We ran B3LYP-D4/C-PCM on the first intermediate in the aqueous cleavage of the Si-O bond of SiF3-OSO2OH (a cluster model of SiO2 in sulfuric acid) by OH⁻ (3 further explicit waters, etchant at 1 mol/L, associative path; at this point: adduct) and found that its r(Si–O_leaving) is 1.675 Å.
When the second intermediate in the aqueous cleavage of the Si-O bond of SiF2-O in the ring SiF2O(SiH2O)2 (a cluster model of strained SiO2) by HF with H3O⁺ (3 further explicit waters, etchant at 1 mol/L, its parts already together, associative path; at this point: adduct) is calculated with B3LYP-D4/C-PCM, the r(Si–O_leaving) is 2.025 Å.
When the second transition state in the aqueous cleavage of the Si-O bond of Si(OSiH3)F2-OSiH3 (a cluster model of SiO2) by OH⁻ with N(CH3)4⁺ (3 further explicit waters, etchant at 1 mol/L, its parts already together, associative path; at this point: Si-O breaks) is calculated with B3LYP-D4/C-PCM, the r(Si–O_leaving) is 2.554 Å and the imaginary frequency (absolute value) is 81 1/cm.
We ran B3LYP-D4/C-PCM on the second transition state for H2SO4-assisted hydrolysis of the Si–O bond in the SiO2 cluster model Si(OSiH3)2F-OSiH3 in aqueous solution (3 further explicit waters, etchant at 1 mol/L, its parts already together, associative path; at this point: 2 H transfers) and found that its r(Si–O_leaving) is 1.828 Å and its imaginary frequency (absolute value) is 531 1/cm.